Calculated properties

Calculations on K on Si's site in 4H-SiC [P63mc] (4H polytype, quasi-cubic (k) Si site, charge +1, 2 unpaired electrons, no free-carrier scattering, 1e20 defects/cm³) with r2SCAN + T-matrix and Boltzmann transport (remark: this method missed its lab check on dopants that give free carriers; the defect's scattering is probably a little low; leaves out scattering by the defect's spin or reorientation) yield an average inverse phonon lifetime due to defects at 2 THz of 1.2 ns⁻¹, an average inverse phonon lifetime due to defects at 3 THz of 10 ns⁻¹, an average inverse phonon lifetime due to defects at 4 THz of 160 ns⁻¹, an average inverse phonon lifetime due to defects at 6 THz of 120 ns⁻¹, an average inverse phonon lifetime due to defects at 8 THz of 110 ns⁻¹ and an average inverse phonon lifetime due to defects at 12 THz of 110 ns⁻¹.
With PBEsol (partly with r2SCAN force constants) + T-matrix and Boltzmann transport, we obtain for a La atom occupying an Al lattice site in cubic AlP (neutral defects at 1e20 cm⁻³) (remark: the same calculation in r2SCAN missed its lab check; from a small supercell, whose images affect the defect strongly) an average inverse phonon lifetime due to defects at 1 THz of 250 ns⁻¹, an average inverse phonon lifetime due to defects at 1.5 THz of 37 ns⁻¹, an average inverse phonon lifetime due to defects at 2 THz of 31 ns⁻¹, an average inverse phonon lifetime due to defects at 3 THz of 100 ns⁻¹, an average inverse phonon lifetime due to defects at 4 THz of 81 ns⁻¹ and an average inverse phonon lifetime due to defects at 6 THz of 64 ns⁻¹.
Calculations on a substitutional Sr impurity in C [Fd-3m] (1 × 10^20 defects per cm^3, each with charge +1 and 3 unpaired electrons, no phonon scattering by free carriers) with r2SCAN + T-matrix and Boltzmann transport (remark: this method missed its lab check on dopants that give free carriers; leaves out scattering by the defect's spin or reorientation) yield an average inverse phonon lifetime due to defects at 4 THz of 340 ns⁻¹, an average inverse phonon lifetime due to defects at 6 THz of 280 ns⁻¹, an average inverse phonon lifetime due to defects at 8 THz of 52 ns⁻¹, an average inverse phonon lifetime due to defects at 12 THz of 85 ns⁻¹, an average inverse phonon lifetime due to defects at 16 THz of 170 ns⁻¹ and an average inverse phonon lifetime due to defects at 24 THz of 150 ns⁻¹.
With HSE06 (partly with r2SCAN force constants) + T-matrix and Boltzmann transport, we obtain for a Mo atom occupying an In lattice site in wurtzite InN [P6_3mc] (q = +3, defect density 1×10²⁰ cm⁻³, without phonon-carrier scattering) (remark: the same calculation in r2SCAN missed its lab check on dopants that give free carriers; the defect's scattering is probably a little low; the change in the bonds probably reaches beyond the atoms calculated; from a small supercell, whose images affect the defect strongly) an average inverse phonon lifetime due to defects at 0.5 THz of 0.022 ns⁻¹, an average inverse phonon lifetime due to defects at 1 THz of 0.37 ns⁻¹, an average inverse phonon lifetime due to defects at 1.5 THz of 2.2 ns⁻¹, an average inverse phonon lifetime due to defects at 2 THz of 8.7 ns⁻¹, an average inverse phonon lifetime due to defects at 3 THz of 74 ns⁻¹ and an average inverse phonon lifetime due to defects at 4 THz of 95 ns⁻¹.
Calculations on the Cl interstitial in zincblende BAs (q = +1, defect density 1×10²⁰ cm⁻³, without phonon-carrier scattering) with r2SCAN + T-matrix and Boltzmann transport (remark: this method missed its lab check on dopants that give free carriers; rough, as an atom is too loosely held to be harmonic) yield an average inverse phonon lifetime due to defects at 1.5 THz of 0.99 ns⁻¹, an average inverse phonon lifetime due to defects at 2 THz of 110 ns⁻¹, an average inverse phonon lifetime due to defects at 3 THz of 6.7 ns⁻¹, an average inverse phonon lifetime due to defects at 4 THz of 58 ns⁻¹, an average inverse phonon lifetime due to defects at 6 THz of 65 ns⁻¹ and an average inverse phonon lifetime due to defects at 8 THz of 65 ns⁻¹.
Calculations on the Ni interstitial in zincblende InP [F-43m] (q = +1, 1 unpaired spin, defect density 1e20 cm⁻³, without phonon-carrier scattering) with PBEsol (partly with r2SCAN force constants) + T-matrix and Boltzmann transport (remark: the same calculation in r2SCAN missed its lab check on dopants that give free carriers; the defect's scattering is probably a little low; leaves out scattering by the defect's spin or reorientation; from a small supercell, whose images affect the defect strongly; sensitive to a small gap between the defect's levels) yield an average inverse phonon lifetime due to defects at 0.5 THz of 0.052 ns⁻¹, an average inverse phonon lifetime due to defects at 1 THz of 2.4 ns⁻¹, an average inverse phonon lifetime due to defects at 1.5 THz of 60 ns⁻¹, an average inverse phonon lifetime due to defects at 2 THz of 56 ns⁻¹ and an average inverse phonon lifetime due to defects at 3 THz of 40 ns⁻¹.
Calculations on Bi on Si's site in beta-Si3N4 [P63/m] (charge -1, Bi relaxed off the site, like an interstitial beside a vacancy, no free-carrier scattering, 1e20 defects/cm³) with r2SCAN + T-matrix and Boltzmann transport (remark: this method missed its lab check on dopants that give free carriers; the defect's scattering is probably a little low; this method makes the pure crystal's conductivity far too high) yield an average inverse phonon lifetime due to defects at 2 THz of 35 ns⁻¹, an average inverse phonon lifetime due to defects at 3 THz of 110 ns⁻¹, an average inverse phonon lifetime due to defects at 4 THz of 200 ns⁻¹, an average inverse phonon lifetime due to defects at 6 THz of 140 ns⁻¹, an average inverse phonon lifetime due to defects at 8 THz of 200 ns⁻¹ and an average inverse phonon lifetime due to defects at 12 THz of 170 ns⁻¹.
With HSE06 (partly with r2SCAN force constants) + T-matrix and Boltzmann transport, we obtain for a Pb atom occupying a Ga lattice site in beta-Ga2O3 (octahedrally coordinated Ga site, q = +1, defect density 1e20 cm⁻³, without phonon-carrier scattering) (remark: the same calculation in r2SCAN missed its lab check on dopants that give free carriers; the defect's scattering is probably a little low; the longest shear waves are probably too slow) an average inverse phonon lifetime due to defects at 1 THz of 0.57 ns⁻¹.
With HSE06 (partly with r2SCAN force constants) + T-matrix and Boltzmann transport, we obtain for interstitial As in wurtzite BeO [P63mc] (charge +3, no free-carrier scattering, 1e20 defects/cm³) (remark: the same calculation in r2SCAN missed its lab check on dopants that give free carriers; the defect's scattering is probably a little low) an average inverse phonon lifetime due to defects at 3 THz of 15 ns⁻¹, an average inverse phonon lifetime due to defects at 4 THz of 210 ns⁻¹, an average inverse phonon lifetime due to defects at 6 THz of 240 ns⁻¹, an average inverse phonon lifetime due to defects at 8 THz of 250 ns⁻¹, an average inverse phonon lifetime due to defects at 12 THz of 260 ns⁻¹ and an average inverse phonon lifetime due to defects at 16 THz of 310 ns⁻¹.
Calculations on a Pb atom occupying a Zn lattice site in wurtzite ZnO [P6_3mc] (neutral defects at 1e20 cm⁻³) with HSE06 (partly with r2SCAN force constants) + T-matrix and Boltzmann transport (remark: the same calculation in r2SCAN missed its lab check) yield an average inverse phonon lifetime due to defects at 1.5 THz of 310 ns⁻¹, an average inverse phonon lifetime due to defects at 2 THz of 56 ns⁻¹, an average inverse phonon lifetime due to defects at 3 THz of 44 ns⁻¹ and an average inverse phonon lifetime due to defects at 4 THz of 51 ns⁻¹.
Calculations on a substitutional Mn impurity in diamond-cubic Ge (neutral charge state, spin moment 3 μB, defect density 1×10²⁰ cm⁻³) with r2SCAN + T-matrix and Boltzmann transport (remark: this method missed its lab check; leaves out scattering by the defect's spin or reorientation) yield an average inverse phonon lifetime due to defects at 0.5 THz of 0.22 ns⁻¹, an average inverse phonon lifetime due to defects at 1 THz of 5.4 ns⁻¹, an average inverse phonon lifetime due to defects at 1.5 THz of 92 ns⁻¹, an average inverse phonon lifetime due to defects at 2 THz of 95 ns⁻¹, an average inverse phonon lifetime due to defects at 3 THz of 69 ns⁻¹ and an average inverse phonon lifetime due to defects at 4 THz of 15 ns⁻¹.
With HSE06 (partly with r2SCAN force constants) + T-matrix and Boltzmann transport, we obtain for interstitial Au in zinc-blende GaAs [F-43m] (charge +1, no free-carrier scattering, 1e20 defects/cm³) (remark: the same calculation in r2SCAN missed its lab check on dopants that give free carriers; the defect's scattering is probably a little low; rough, as an atom is too loosely held to be harmonic) an average inverse phonon lifetime due to defects at 0.5 THz of 0.20 ns⁻¹, an average inverse phonon lifetime due to defects at 1 THz of 89 ns⁻¹, an average inverse phonon lifetime due to defects at 1.5 THz of 69 ns⁻¹, an average inverse phonon lifetime due to defects at 2 THz of 66 ns⁻¹, an average inverse phonon lifetime due to defects at 3 THz of 74 ns⁻¹ and an average inverse phonon lifetime due to defects at 4 THz of 82 ns⁻¹.
Calculations on a substitutional Sr impurity in diamond cubic Si (q = +1, S = 1/2, Sr relaxed off-site, no electron-phonon scattering, defect density 1e20 cm⁻³) with HSE06 (partly with r2SCAN force constants) + T-matrix and Boltzmann transport (remark: the same calculation in r2SCAN missed its lab check on dopants that give free carriers; leaves out scattering by the defect's spin or reorientation; rough, as its spin state depends on the k-points; rough, as an atom is too loosely held to be harmonic) yield an average inverse phonon lifetime due to defects at 1 THz of 4.1 ns⁻¹, an average inverse phonon lifetime due to defects at 1.5 THz of 260 ns⁻¹, an average inverse phonon lifetime due to defects at 2 THz of 90 ns⁻¹, an average inverse phonon lifetime due to defects at 3 THz of 84 ns⁻¹, an average inverse phonon lifetime due to defects at 4 THz of 200 ns⁻¹ and an average inverse phonon lifetime due to defects at 6 THz of 190 ns⁻¹.
With r2SCAN + T-matrix and Boltzmann transport, we obtain for the B interstitial in rutile GeO2 [P4_2/mnm] (q = +3, defect density 1×10²⁰ cm⁻³, without phonon-carrier scattering) (remark: this method missed its lab check on dopants that give free carriers; the defect's scattering is probably a little low) an average inverse phonon lifetime due to defects at 1.5 THz of 0.95 ns⁻¹, an average inverse phonon lifetime due to defects at 2 THz of 3.1 ns⁻¹, an average inverse phonon lifetime due to defects at 3 THz of 19 ns⁻¹, an average inverse phonon lifetime due to defects at 4 THz of 95 ns⁻¹, an average inverse phonon lifetime due to defects at 6 THz of 120 ns⁻¹ and an average inverse phonon lifetime due to defects at 8 THz of 130 ns⁻¹.